DFT results

At the LAK on r2SCAN geometries level, a Zn atom (bonded to 5 O; 2.78 Å from the defect) at interstitial H (charge -1; as a hydroxyl; nearest metals Ga at 2.3 Å, Ga at 2.5 Å, Zn at 2.8 Å, In at 2.9 Å and In at 3.0 Å) in InGaZnO₄ with an amorphous structure (remark: such values missed their lab check; a learned potential made the glass; it may ionize in a larger cell; metals trap two of the electrons, and in HSE06 such forms are almost never as stable as charge +1; includes a lasting rearrangement of the glass) shows a ⁶⁷Zn quadrupole coupling constant (C_Q) of -28.5 MHz.